Computed values

compound	space group	method	average volume per atom [Å³/atom]
ZrRbCl5	C2/c, No. 15	r²SCAN+rVV10	28.9